{"compound": "orthorhombic GePtSc", "space_group": "No. 62", "system": "Pd substitutional on Pt, substituted fraction x = 1/8", "method": "DFT-PBEsol", "density of states N(E) averaged over approximately EF ± 0.4 eV [states/eV per atom]": 0.434}
{"compound": "trigonal Cu2MgPd3", "space_group": "No. 164", "method": "DFT (LDA)", "density of states N(E) averaged over approximately EF ± 0.2 eV [states/eV per atom]": 0.211}